Calculated properties

compound & space group & theory & result \\
\hline
Fr2RbYbF6 & Fm-3m & r²SCAN & main component V$_{zz}$ of the EFG tensor at Fr 0.48 ×10²¹ V/m²; francium electric field gradient (EFG) asymmetry parameter 0.00; main component V$_{zz}$ of the EFG tensor at Rb -0.44 ×10²¹ V/m²; rubidium electric field gradient (EFG) asymmetry parameter 0.00; Rb NQCC (absolute value) 1.42 MHz; highest Rb NQR frequency 0.709 MHz \\
Ba3Pt2Ga2 & Immm & r²SCAN & absorption cross section per particle volume (C$_{abs}$/V) for a small sphere immersed in water, 400 to 700 nm 23 μm²/μm³; absorption cross section per particle volume (C$_{abs}$/V) for a small sphere immersed in water, 700 to 1350 nm 7.0 μm²/μm³ \\
Fe$_5$Pd$_7$ & C2/m & r²SCAN & first-neighbor distance r(Fe–Fe) 2.55 angstrom; shortest Fe–Pd distance 2.59 angstrom; first-neighbor distance r(Pd–Pd) 2.71 angstrom \\
Ba$_3$Mg$_4$Au$_4$ & I$\bar{4}$3m & r²SCAN & Ba 5d partial density of states at the Fermi level per eV per Ba atom 1.11; Au 5d partial density of states at the Fermi level per eV per Au atom 0.041 \\
Ba3Mn2S7 & I4/mmm & r²SCAN & d ln M/d ln V 0.77; bulk modulus −V(∂P/∂V) 55.4 GPa \\
OsBr$_6$F$_2$ & P2$_1$/c & r²SCAN+rVV10 & E$_{hull}$ 48 meV/atom; cohesive energy per atom 2.70 eV per atom; D$_{calc}$ 4.91 g/cc; formation energy with SOC -0.554 eV per atom \\
V2MnCoIr2Ga2 & P-4m2 & r²SCAN & electron occupation of the 5d subshell per iridium atom 8.0; mean energy of the filled iridium 5d states measured from the Fermi level -3.86 eV; electron occupation of the 4s subshell per gallium atom 1.2; mean energy of the filled gallium 4s states measured from the Fermi level -8.26 eV; electron occupation of the 4p subshell per gallium atom 2.7; mean energy of the filled gallium 4p states measured from the Fermi level -4.37 eV \\
VCo$_6$Ga$_5$ & Cmmm & r²SCAN & DOS at E$_F$ 0.35 per eV per atom \\
Ba$_2$CuZn$_4$Ga$_3$ & P$\bar{4}$m2 & r²SCAN & real part of the dielectric function at 633 nm -5.4; absorptive part ε$_2$ of the complex permittivity for 633 nm light 18 \\
GdCuAl3 & I4mm & r²SCAN & K$_0$ 92 GPa \\
InSn$_2$Bi & P4/mmm & r²SCAN+rVV10 & imaginary part of the interband dielectric function at 3 eV 9.6; imaginary part of the interband dielectric function at 5 eV 1.9 \\
Ca2MgNpO6 & P21/c & r²SCAN & conduction-band density-of-states effective mass 9.3 m_0; conduction-band effective DOS at 300 K 7.1e+20 per cm³; splitting between the lowest CB and the next like-spin CB 0.00 eV; exchange splitting between the conduction band minima of the two spin channels 0.09 eV; effective hole mass for density of states calculations 34 m_0; N$_v$ at 300 K 5.1e+21 per cm³ \\
NbFeNi4 & F-43m & r²SCAN & Nb magnetic moment -0.43 μ_B; Fe magnetic moment 3.04 μ_B; Ni magnetic moment 0.36 μ_B \\
Mg3ZrAg2 & P4/mmm & r²SCAN & elastic constant C$_{11}$ 107 GPa; elastic constant C$_{12}$ 48.0 GPa; elastic constant C$_{13}$ 57.1 GPa; elastic constant C$_{33}$ 92.1 GPa; elastic constant C$_{44}$ 60.5 GPa; elastic constant C$_{66}$ 34.7 GPa \\
KMnTiS$_3$ & P$\bar{1}$ & r²SCAN & CBM effective mass 1.30 m_0 \\
Mg2ZnSe2S & Cmc21 & r²SCAN & K$_0$ 58 GPa \\
Ba3YB9O18 & P63/m & r²SCAN & avg. Bader charge (Ba) 1.70 e; avg. Bader charge (Y) 2.33 e; avg. Bader charge (B) 2.41 e; avg. Bader charge (O) -1.62 e \\
Ag$_2$Au$_2$Al & Cmc2$_1$ & r²SCAN & electron occupation of the 4d subshell per silver atom 9.8; mean energy of the filled silver 4d states measured from the Fermi level -4.92 eV; electron occupation of the 5d subshell per gold atom 9.7; mean energy of the filled gold 5d states measured from the Fermi level -4.90 eV; electron occupation of the 3p subshell per aluminum atom 2.5; mean energy of the filled aluminum 3p states measured from the Fermi level -4.05 eV \\
Sc2Al & P63/mmc & r²SCAN & main component V$_{zz}$ of the EFG tensor at Al 0.81 ×10²¹ V/m²; aluminum electric field gradient (EFG) asymmetry parameter 0.00; Al NQCC (absolute value) 2.86 MHz; highest Al NQR frequency 0.857 MHz \\
YbNiH3 & Pm-3m & r²SCAN & main component V$_{zz}$ of the EFG tensor at Yb 0.00 ×10²¹ V/m²; main component V$_{zz}$ of the EFG tensor at Ni 0.00 ×10²¹ V/m²; main component V$_{zz}$ of the EFG tensor at H 0.39 ×10²¹ V/m²; hydrogen electric field gradient (EFG) asymmetry parameter 0.00; H NQCC (absolute value) 0.027 MHz; highest H NQR frequency 0.020 MHz \\
TiTaMo$_6$ & P4/mmm & r²SCAN & absorption cross section per particle volume (C$_{abs}$/V) for a small sphere immersed in water, 400 to 700 nm 10 μm²/μm³; absorption cross section per particle volume (C$_{abs}$/V) for a small sphere immersed in water, 700 to 1350 nm 3.7 μm²/μm³ \\
SrReF6 & R-3 & r²SCAN shifted to the HSE06 gap & refractive index at 589 nm (E ⊥ c) 1.48; real part of the refractive index for E ∥ c at 589 nm 1.49 \\
Ca$_3$YTe$_4$ & Cmmm & r²SCAN+rVV10 & density of states at the Fermi level with spin-orbit coupling 0.28 per eV per atom \\
LaPdIn4Ga2 & P4/mmm & r²SCAN & elastic constant C$_{11}$ 111 GPa; elastic constant C$_{12}$ 45.8 GPa; elastic constant C$_{13}$ 60.0 GPa; elastic constant C$_{33}$ 117 GPa; elastic constant C$_{44}$ 39.8 GPa; elastic constant C$_{66}$ 27.9 GPa \\